cubic yttrium oxide (space group Ia-3, no. 206), defect pair of a N dopant on an O site and a N dopant on an O site (NO–NO), charge-state-specific ground-state geometry; hybrid DFT (HSE06) (remark: not checked against measurements); charge-state transition level (+3/+2) referenced to the VBM 1.61 eV; pressure coefficient of the (+3/+2) transition level relative to the valence band maximum -37 meV/GPa; pressure coefficient of EC − ε(+3/+2) 66 meV/GPa
amorphous ZrSiO4 with one added La atom, average of the lowest-energy sites of the cells; DFT (r2SCAN) (remark: not checked against measurements; a learned potential made the glass; charge or spin leaves the guest in some cells); charge-state transition level (+3/+2) referenced to the VBM 3.05 eV